DFT results

AuFeF<sub>6</sub> (R-3), biaxial ε<sub>∥</sub> = -1.6%, (10-10) plane by BLYP => largest spin moment on one atom 3.767 μB
PtPdIr<sub>8</sub> (P4/m) by LDA => volume 13.9 Å³/atom
Zr4In3 (P6/mmm) by optB88-vdW => calculated band gap 0.00 eV
YHOSe (P2<sub>1</sub>/m), biaxial ε<sub>∥</sub> = -1.5%, (001) plane by DD-r²SCANH => calculated smallest direct gap 4.384 eV